Calculations on an O vacancy holding two H in amorphous InGaZnO4 (mean over sites) with HSE06 + transition-state theory with r²SCAN prefactors (remark: a learned potential made the glass; not checked against measurements) yield a log10 of the lowest-barrier reaction rate (per second) from two H on metals to one H on metal and a hydroxyl at 100 °C in charge state 0 of -2.7 and a log10 of the lowest-barrier reaction rate (per second) from two H on metals to one H on metal and a hydroxyl at 250 °C in charge state 0 of 1.9.
Calculations on O interstitial in amorphous Ga-Zn-O (Ga:Zn = 5:1) (site-averaged) with r²SCAN + transition-state theory (remark: a learned potential made the glass; not checked against measurements; a lower hop is often missed) yield a lg of the lowest-barrier migration-hop rate of the surplus oxide ion in s⁻¹, charge -2, at 100 °C of 0.1, a lg of the lowest-barrier migration-hop rate of the surplus oxide ion in s⁻¹, charge -2, at 250 °C of 3.9 and a lg of the lowest-barrier migration-hop rate of the surplus oxide ion in s⁻¹, charge -2, at 400 °C of 6.0.